Computed values

With r²SCAN-D4//ωB97X-D3(BJ), we obtain for the gas-phase dissociative electron attachment e⁻ + Mo(iPrCp)2H → Mo(iPrCp)2 + H⁻ (remark: not checked against measurements) a minimum energy thermochemically required for the reaction at 0 K of 1.96 eV.